Simulation summary

Calculations on the reaction Ru(cymene)(chd)* → Ru(cymene)* + chd* on Ru(0001) precovered with 10.1 H per nm² (1.59 nm² cell, chd: 1,3-cyclohexadiene, cymene: p-cymene) with harmonic transition-state theory on RPBE//rev-vdW-DF2 (remark: the layer rearranges into a higher form than its reference, and a lower one may exist; the search may have missed a lower arrangement of the layer; the path may rise further; any barrier to entering the layer is left out; only an estimate, as no saddle converged; may be too fast, as any rise to the separated fragments isn't counted) yield a log10 of the reaction probability per collision from the gas (300 °C, if the layer doesn't block it) of -26.8.
Calculations on breakdown of Al(CH3)3* into Al(CH3)2* and CH3* on an Mo(321) surface carrying a preadsorbed Al layer of 5.4 atoms per nm² (periodic surface cell of 1.11 square nanometres) with harmonic transition-state theory on rev-vdW-DF2 (remark: this method missed its lab check on clean surfaces' barriers; the barrier may be too low, as DFT didn't follow the whole path; may be too fast, as any rise to the separated fragments isn't counted) yield a log10 of the reaction probability per collision from the gas (300 °C) of 0.0.
Calculations on the reaction IrCp(CO)2* → Ir(cyclo[CCHCHCHCH])(CO)2* + H* on Ir(111) precovered with 1.9 (Cp) per nm² (periodic surface cell of 1.61 square nanometres) with harmonic transition-state theory on rev-vdW-DF2 (remark: this method missed its lab check on clean surfaces' barriers; the layer has a lower arrangement that the search missed; may be too fast, as any rise to the separated fragments isn't counted) yield a log10 of the reaction probability per collision from the gas (300 °C, if the layer doesn't block it) of 0.0.
Calculations on the decomposition of adsorbed Rh(acac)3 to adsorbed Rh(acac)2 and adsorbed acetylacetonate on the rhodium (211) surface precovered with 5.6 oxygen atoms per square nanometer (1.78 nm² cell, acac: acetylacetonate) with harmonic transition-state theory on r2SCAN+rVV10//rev-vdW-DF2 (remark: the same calculation in rev-vdW-DF2 missed its lab check on clean surfaces' barriers; any barrier to entering the layer is left out; DFT didn't follow the whole path; the slab's lower magnetic state isn't used; may be too fast, as any rise to the separated fragments isn't counted) yield a log10 of the reaction probability per collision from the gas (300 °C, if the layer doesn't block it) of 0.0.